Simulation summary

formula, symmetry, method, ΔE_mix vs. Cm Cd3Zn2Se5 and Cm Cd3Zn2Te5 [meV atom⁻¹]
Cd3Zn2Te3Se2, Cm, r2SCAN+D3(BJ)-ATM, 15.11
Cd3Zn2Te4Se, Cm, r2SCAN+D3(BJ)-ATM, 13.32